DFT results

Ru₂ZnO₆ (#136) was studied in r²SCAN, where its heat of formation equals -1.2 eV atom⁻¹.
Within r²SCAN, ZnCuTa (#107) is found to have an interband imaginary permittivity ε″ at 0.5 eV of 72, an interband imaginary permittivity ε″ at 0.75 eV of 48, an interband imaginary permittivity ε″ at 1 eV of 23, an interband imaginary permittivity ε″ at 1.25 eV of 17, an interband imaginary permittivity ε″ at 1.5 eV of 14 and an interband imaginary permittivity ε″ at 2 eV of 11.
Within r²SCAN, Zn₉Sc₂La (#166) is found to have a mean Bader charge on lanthanum atoms of 1.35 e, a mean Bader charge on scandium atoms of 1.47 e and a mean Bader charge on zinc atoms of -0.48 e.
Within r²SCAN, SnZrLi₂Se₄ (#10) is found to have a solar absorptance at zero transmittance of 67 %, a light transmittance τ_v of a 10 nm layer of 63 %, a bandwidth of hyperbolic dispersion of 0.00 eV and an average interband ε₂ between 800 and 2500 nm of 2.8.